amorphous In-Zn oxide (In:Zn = 2:1), O atom (bonded to 4 In; 3.00 Å from the defect) at an O vacancy with one H 3.7 Å away (charge -1; as H on metal; the missing O was bonded to 1 In and 2 Zn; the metals nearest to the vacant site are Zn at 1.7 Å, In at 1.8 Å, Zn at 1.8 Å, Zn at 3.0 Å and In at 3.4 Å) / r²SCAN (remark: not checked against measurements; a learned potential made the glass; it may ionize in a larger cell; metals trap two of the electrons, and in HSE06 such forms are almost never as stable as charge +1; without the cell's charged background, about 0.2 eV higher per unit of positive charge; with the core hole its sign may differ) / O 1s XPS binding energy shift (initial-state approximation) referenced to the mean of all O sites in the defect-free film: -0.08 eV / initial-state O 1s core-level binding energy shift relative to the same atom in the defect-free structure: -0.31 eV
amorphous In-Ga-Zn-O (In:Ga:Zn = 1:4:1), O atom (bonded to 2 Ga and 1 Zn; 2.96 Å from the defect) at an O vacancy holding one H (charge -1; as H on metal; the missing O was bonded to 2 Ga and 1 Zn; nearest metals Zn at 1.6 Å, Ga at 1.7 Å, Ga at 1.9 Å, Ga at 3.2 Å and Ga at 3.2 Å) / r²SCAN (remark: not checked against measurements; a learned potential made the glass; metals trap two of the electrons, and in HSE06 such forms are almost never as stable as charge +1; without the cell's charged background, about 0.2 eV higher per unit of positive charge; with the core hole its sign may differ) / O 1s XPS binding energy shift (initial-state approximation) referenced to the mean of all O sites in the defect-free film: -0.36 eV / initial-state O 1s core-level binding energy shift relative to the same atom in the defect-free structure: -0.06 eV